First-principles data

monoclinic Rb2Pm2PaSe6 (C2/m) was studied in r2SCAN+rVV10, where its m_e* (4° from a*) equals 1.4 m₀, its electron mass parallel to the b-axis equals 1.6 m₀ and its electron m* at 4° relative to the c axis equals 2.0 m₀.

orthorhombic Sr5GeBi2 (Pnma) was studied in r2SCAN+rVV10, where its electron mass parallel to the b-axis equals 0.12 m₀, its electron effective mass along the a axis equals 0.20 m₀ and its electron effective mass along c equals 0.29 m₀.